Simulation summary

At the HSE06 on r2SCAN geometries level, a Zn atom (bonded to 4 O; 3.92 Å from the defect) at an O vacancy (charge 0; the missing O was bonded to 1 In and 3 Ga; nearest metals Ga at 1.8 Å, Ga at 2.3 Å, Ga at 2.3 Å, In at 2.4 Å and Ga at 3.6 Å) in glassy InGaZnO4 (remark: such values missed their lab check; a learned potential made the glass; it may ionize in a larger cell) shows a QCC C_Q for Zn-67 of 45.6 MHz. According to r2SCAN with semicore states, a Zn atom (bonded to 4 O at 1.91 to 2.12 Å) in amorphous oxide of Ga and Zn in the atomic ratio 1:2 (defect-free, melt-quenched sample 2) (remark: such values missed their lab check; a learned potential made the glass) has a QCC C_Q for Zn-67 of 29.8 MHz. According to r2SCAN, a Zn atom (bonded to 4 O at 1.93 to 2.05 Å) in amorphous 2:1:2 indium-gallium-zinc oxide (defect-free, melt-quenched sample 4) (remark: such values missed their lab check; a learned potential made the glass; the sign means little, as η is near 1) has a QCC C_Q for Zn-67 of 17.1 MHz and an electric-field-gradient (EFG) asymmetry η of 0.96. At the r2SCAN level, a Zn atom (bonded to 4 O; to 5 O without the defect; 2.53 Å from the defect) at an O vacancy (charge 0; the missing O was bonded to 2 Ga and 2 Zn; nearest metals Ga at 1.5 Å, Ga at 1.7 Å, Zn at 2.5 Å, Zn at 2.6 Å and Ga at 3.3 Å) in amorphous oxide of Ga and Zn in the atomic ratio 5:1 (remark: such values missed their lab check; a learned potential made the glass) shows a QCC C_Q for Zn-67 of 35.2 MHz and an electric-field-gradient (EFG) asymmetry η of 0.50. According to r2SCAN, a Zn atom (bonded to 4 O at 1.93 to 2.07 Å) in amorphous 1:3:6 indium-gallium-zinc oxide (defect-free, melt-quenched sample 4) (remark: such values missed their lab check; a learned potential made the glass) has a QCC C_Q for Zn-67 of 16.0 MHz and an electric-field-gradient (EFG) asymmetry η of 0.45. According to HSE06 on r2SCAN geometries, a Zn atom (bonded to 4 O; 2.49 Å from the defect) at interstitial H (charge +1; as a hydroxyl; nearest metals Zn at 2.3 Å, Zn at 2.3 Å, Zn at 2.5 Å, Zn at 2.5 Å and In at 2.6 Å) in amorphous oxide of In and Zn in the atomic ratio 1:3 (remark: such values missed their lab check; a learned potential made the glass) has a QCC C_Q for Zn-67 of -14.3 MHz. At the LAK on r2SCAN geometries level, a Zn atom (bonded to 4 O; 2.85 Å from the defect) at interstitial H (charge +1; as a hydroxyl; nearest metals Ga at 2.4 Å, Zn at 2.5 Å, Ga at 2.7 Å, Ga at 2.8 Å and Zn at 2.8 Å) in amorphous oxide of Ga and Zn in the atomic ratio 2:1 (remark: such values missed their lab check; a learned potential made the glass) shows a QCC C_Q for Zn-67 of 33.5 MHz. At the r2SCAN level, a Zn atom (bonded to 4 O at 1.89 to 2.06 Å) in amorphous 10:1:1 indium-gallium-zinc oxide (defect-free, melt-quenched sample 3) (remark: such values missed their lab check; a learned potential made the glass) shows a QCC C_Q for Zn-67 of 21.8 MHz and an electric-field-gradient (EFG) asymmetry η of 0.64.